NbSe2I2 in C2/m, sheet, 1 layer by HSE06+D3 => computed band gap 2.03 eV
1T-VS2 in P-3m1, F substituting for S, 25% F by r²SCAN+D3(BJ) => density of states within about 0.4 eV of the Fermi level 0.536 states/eV per atom, spin polarisation near the Fermi level 86.20 %, net spin moment of the cell 2.998 μB, largest spin moment on one atom 1.870 μB
monoclinic lithium manganese fluoride (Li2MnF5) in C2/c, V_Li^0 center, 32-atom cell, μi = μi(pure element) by r2SCAN => defect formation energy 4.48 eV
W2S3Te in P2/m by BEEF-vdW => energy of formation -0.61 eV per atom
cubic chromium carbide (Cr23C6) in Fm-3m, Ga_Cr center (4-fold site), 1 out of 23 by PET-OMat-S (machine-learned potential) => substitution energy 0.53 eV
monoclinic Pb4Cd2S3Se3 in C2/m by PBEsol => energy of formation -0.52 eV per atom
monoclinic V10Mo intermetallic in C2/m, (001)-oriented surface, film 5.6 angstroms in thickness by r²SCAN+SOC => work function 3.72 eV
zincblende gallium phosphide in F-43m by MS0 => computed widest gap near the Fermi level 2.064 eV, computed gap between filled and empty levels 2.064 eV [measured: band gap 2.2 eV (p-type)]
orthorhombic barium palladium arsenide (Ba2Pd3As3) in Immm, Ca_Ba center (next to 8 As and 6 Pd), 1 out of 8 by PBEsol => substitution energy 0.20 eV
trigonal Sn2S3Te in P3m1, Al_Sn center (next to 3 S and 3 Te), 1 out of 8 by PET-OMat-S (machine-learned potential) (remark: doubtful: it includes the strain energy of another functional's geometry) => substitution energy -1.48 eV
1T-niobium diselenide by rVV10 => density of states within about 0.4 eV of the Fermi level 0.584 states/eV per atom
SnGe2Si4C3 in Cm by PBEsol => density of states within about 0.4 eV of the Fermi level 0.160 states/eV per atom
hexagonal LaHBr2 in P6_3/mmc, freestanding sheet, thickness 1 layer by r²SCAN+rVV10 (remark: doubtful: it includes the strain energy of another functional's geometry) => energy of formation -1.95 eV per atom
tetragonal MgTi4Rh5 intermetallic in P4/mmm by PET-OMat-S (machine-learned potential) => energy of formation -0.75 eV per atom
tetragonal Pd5Au2Cu intermetallic in I4/mmm by EAM (force field) => shear modulus (Hill average) 43.53 GPa, Young's modulus (Hill average) 120.6 GPa, elastic constant C11 248.0 GPa, elastic constant C12 119.0 GPa, elastic constant C13 160.1 GPa, elastic constant C33 208.9 GPa
cubic HfZrMoRh intermetallic in F-43m, Fe_Rh center, 1 out of 8 by HSE06 => density of states within about 0.4 eV of the Fermi level 0.453 states/eV per atom, spin polarisation near the Fermi level -4.16 %, net spin moment of the cell 3.742 μB, largest spin moment on one atom 3.521 μB
Sc3Hf2ZrN6 in C2/m by PBEsol => density of states within about 0.4 eV of the Fermi level 0.239 states/eV per atom, shear modulus (Hill average) 179.9 GPa, Young's modulus (Hill average) 432.8 GPa, Poisson's ratio (Hill average) 0.203, longitudinal speed of sound in a polycrystal 7.695 km/s, transverse speed of sound in a polycrystal 4.697 km/s
SnPS3 in P21/c, As substituting for P, 1 in 8 by r2SCAN (remark: doubtful: the cells may differ in a second way, such as a distortion that only some of them made, so their differences needn't come from the stated change) => computed widest gap near the Fermi level 2.271 eV, computed gap between filled and empty levels 2.271 eV
hexagonal niobium ruthenium boride (Nb7Ru6B8) in P6/m, Ga_B center (6-fold site), 1 out of 16 by OFR2 (remark: doubtful: it includes the strain energy of another functional's geometry) => substitution energy 1.49 eV
La3Y2Sc4Ga6 in F222 by PBEsol => computed band gap 0.00 eV
monoclinic AcLaTl2TeSe3 in Pm by r2SCAN => computed band gap 2.00 eV
Hf3NbTi2C6 in C2/m, neutral Ti vacancy, 24-atom cell by PBEsol => density of states within about 0.4 eV of the Fermi level 0.318 states/eV per atom
tetragonal Ti2Sn intermetallic in I4/mmm, (001)-oriented surface, film 4.5 angstroms in thickness by BEEF-vdW => surface energy 2.42 J/m²
Au2Zn2In in P4/mbm by PBEsol+SOC => energy of formation -0.15 eV per atom
hexagonal Sc3RuCo2Sn3 intermetallic in P-62m by BEEF-vdW => density of states within about 0.2 eV of the Fermi level 0.699 states/eV per atom, spin polarisation near the Fermi level -6.32 %
tetragonal SrCaIn2Al2Te8 in P422 by PBEsol => volume 32.9 Å³ per atom
MnAs2F12 in P-1, sheet, 2 layers by HSE06 => electron affinity 4.91 eV
monoclinic Ga2PAs in P2_1/m, V_Ga^0 center (next to 1 As, 1 Ga and 2 P), 32-atom cell, μi = μi(pure element) by PBEsol+D3 (remark: doubtful: it includes the strain energy of another functional's geometry) => defect formation energy 2.69 eV
orthorhombic Al5PAsSb3 in Imm2 by vdW-DF2 => mean electron mass 0.31 electron masses
cubic Ti3Ru intermetallic in Fm-3m, (110)-oriented surface, film 8.8 angstroms in thickness by PBEsol => net moment 0.08 μB per atom
tetragonal dicobalt boride (Co2B) in I4/mcm, Au_Co center, 1 out of 16 by PBEsol => density of states within about 0.4 eV of the Fermi level 1.007 states/eV per atom, spin polarisation near the Fermi level -45.21 %, net spin moment of the cell 13.17 μB, largest spin moment on one atom 1.275 μB
orthorhombic rubidium palladium oxide (Rb2PdO2) in Cmc2_1, (010)-oriented surface, film 22.3 angstroms in thickness by r²SCAN+D3(BJ) => surface energy 0.82 J/m²